Simulation summary

Calculations on C10H4O4Pb [P-1] with r2SCAN+rVV10 shifted to the HSE06 gap yield a direct-transition absorption onset at α = 1 × 10⁴ cm⁻¹ of 3.92 eV, a calculated absorption onset relative to the band gap of 0.11 eV, a direct-transition absorption onset at α = 10 × 10⁴ cm⁻¹ of 4.13 eV, a direct absorption coefficient at 589 nm of 0.00 per μm and an ideal solar conversion efficiency of a 0.5 micron thick PV cell without phonon-assisted absorption of 0.1 %. Calculations on Bi1 F5 Ge1 [P1, no. 1] with r2SCAN shifted to the HSE06 gap+SOC yield a direct-transition absorption onset at α = 1 × 10⁴ cm⁻¹ of 4.42 eV, a calculated absorption onset relative to the band gap of 0.17 eV, a direct-transition absorption onset at α = 10 × 10⁴ cm⁻¹ of 4.57 eV, a direct absorption coefficient at 589 nm of 0.00 per μm and an ideal solar conversion efficiency of a 0.5 micron thick PV cell without phonon-assisted absorption of 0.0 %.